Calculated properties

Ru(0001), with a quarter layer of O in hcp hollows (2×2), reaction HfCl4 → HfCl3* + Cl*, 1.01 nm² cell | rev-vdW-DF2//r²SCAN+rVV10 (remark: not checked against measurements) | E(adsorbed products) − E(separated reactants), with the surface annealed: -2.30 eV
MoOBr* dissociation to MoBr* + O* at the (321) surface of molybdenum | r²SCAN+rVV10//rev-vdW-DF2 (remark: this method puts whole depositions too far uphill) | energy of reaction with all species adsorbed separately: -0.19 eV